oxidative addition of the H₃Si–NH₂ bond to CHF by OrbMol (a learned potential, on PBE0 structures) → well depth of the reactant complex 45.61 kJ/mol, Δ_rE -279.06 kJ/mol
B_Ge on the film side of the a-Ti₀.₅₀(Si,Ge)0.50/Si₀.₅Ge₀.₅ contact (wide sample 3, site 3, neighbors: 4 Ti + 3 Si) by r2SCAN (VASP, unrelaxed) → ΔE_seg (bulk reference) -0.945 eV, electron injection barrier shift 0.0319 eV
oxygen on a monolayer of Zn on V(110) at -4.5% strain by PET-MAD (a learned potential) → O chemisorption energy at 1/4 ML -2.50 eV, adsorption energy of oxygen on increasing the coverage from 1/4 to 1/2 ML -1.87 eV, energy of adsorption of additional oxygen from 1/2 up to 1 monolayer coverage 0.0597 eV, frequency of the oxygen vibration normal to the surface at 1/4 ML coverage 415 cm⁻¹
C for Si in the film (site 11, with 7 Ti and 2 Si as neighbours) at a contact of amorphous Ti0.50Si0.50 on Si, sample 7 by a tunnelling model on r2SCAN (VASP, relaxed) → log₁₀(ρ_c in Ω·cm²) -9.12
O on Ag(111) under +6.5% strain by r2SCAN (our DFT code, free layers: 2, k points: 12, layers: 6) → O chemisorption energy at 1/4 ML -0.844 eV, ΔΦ at 1/4 ML 1.1 eV
(101̄5) grain boundary in ruthenium with sulfur occupying interstitial position 1 by PET-MAD (a learned potential) → segregation energy per defect -1.30 eV, grain boundary energy (GBE) 1.04 J m⁻², excess volume V_ex 0.469 Å
amorphous Ti₀.₅₀(Si,Ge)0.50 contact to Si₀.₅Ge₀.₅ with In replacing Ge in the film (wide sample 4, site 11, neighbouring atoms 4 Ti, 2 Ge and 1 Si) by a tunnelling model on HSE06+SOC → log₁₀(ρ_c in Ω·cm²) -8.82
chemisorbed O on 1 ML Mg/Au(111) strained by +10% by PET-MAD (a learned potential) → O chemisorption energy at 1/4 ML -5.36 eV, adsorption energy of oxygen on increasing the coverage from 1/4 to 1/2 ML -5.47 eV, energy of adsorption of additional oxygen from 1/2 up to 1 monolayer coverage -5.12 eV, frequency of the oxygen vibration normal to the surface at 1/4 ML coverage 310 cm⁻¹
Cu Σ3(112) GB with S substituting for Cu at the tight site in a 2× supercell by r2SCAN (our DFT code, on a learned potential's structure, coarse mesh) → segregation energy per defect -0.635 eV
Ga_Si at the a-Ti₀.₅₀Si₀.₅₀/Si contact (plane 3, site 2, 4 Si neighbours, sample 22) by PET-MAD (a learned potential, unrelaxed) → ΔE_seg (bulk reference) -0.00298 eV
rhodium Σ5(310) boundary with an interstitial boron impurity at site #1 by r2SCAN (VASP, on a learned potential's structure, coarse mesh) → segregation energy per defect -1.16 eV, grain boundary energy (GBE) 0.636 J m⁻²
O/Pd(1 ML)/Au(111) (3 L O₂ dosed at 350 K) by kinetic Monte Carlo on the mean of r2SCAN and BEEF-vdW → oxygen coverage 0.12 ML
a Σ17(410) grain boundary in Ir, second form, with Cl in hole 1 and S for its roomy atom by PET-MAD (a learned potential) → segregation energy per defect -2.75 eV, excess volume V_ex 1.56 Å
P for Ge in plane 3 (site 4, with 2 Ge and 2 Si as neighbours) at a contact of amorphous Ti0.50(Si,Ge)0.50 on Si0.5Ge0.5, sample 1 by PET-MAD (a learned potential, unrelaxed) → ΔE_seg (bulk reference) 0.112 eV
antimony impurity on silicon site 4 (atomic plane 1, surrounded by 2 Ti and 3 Ge) in sample 1 of the Si₀.₅Ge₀.₅/amorphous Ti₀.₆₂(Si,Ge)0.38 junction by r2SCAN (VASP, relaxed, spin orbit: False) → ΔE_seg (bulk reference) -1.45 eV, electron injection barrier shift -0.156 eV, volume increase due to the dopant 8.14 Å³
Ga_Si at the a-Co₀.₅₀Si₀.₅₀/Si contact (plane 3, site 3, 4 Si neighbours, sample 2) by r2SCAN (our DFT code, unrelaxed) → ΔE_seg (bulk reference) -0.193 eV, electron injection barrier shift 0.320 eV
O₂ on an O-precovered Ag monolayer on Pt(111) (1/4 ML O) by PET-MAD (a learned potential) → activation barrier for dissociation of O₂ 0.25 eV, dissociative adsorption energy of O₂ 0.251 eV
Σ17(410) grain boundary in Ir with Cl at both interstitial site 1 and the loose substitutional site by PET-MAD (a learned potential) → segregation energy per defect -1.97 eV, excess volume V_ex 1.66 Å
O-covered W(110) prepared by dosing 30 L of O₂ at 200 K by kinetic Monte Carlo on the mean of r2SCAN and BEEF-vdW → oxygen coverage 0.97 ML
Sn_Si at the a-Pt₀.₅₀Si₀.₅₀/Si contact (plane 4, site 1, 4 Si neighbours, sample 3) by a tunnelling model on HSE06+SOC → log₁₀(ρ_c in Ω·cm²) -8.25
Σ9(114) tungsten grain boundary with hydrogen in interstice 1 and carbon in interstice 3 by PET-MAD (a learned potential) → segregation energy per defect -1.74 eV, excess volume V_ex 0.506 Å
P hopping along O-Ge(for Si⁴⁺)-O at a Si(001)/SiO2 interface, model A (around 30: Si-O-Si 161° and 154°) by PET-MAD (a learned potential) → net energy change on hopping -0.582 eV, migration energy barrier 0.81 eV
a Σ3(111) grain boundary in Co with its tight atom taken out, in a 6-fold cell by PET-MAD (a learned potential) → segregation energy per defect -0.118 eV, grain boundary energy (GBE) 1.00 J m⁻², excess volume V_ex 0.261 Å
oxidative addition of the H₃C–SiH₃ bond to SiH(SiH₃) by HSE06 (Psi4) → insertion TS energy relative to isolated reactants 26.78 kJ/mol, Δ_rE -230.80 kJ/mol, S–T splitting of the inserting fragment 40.91 kJ/mol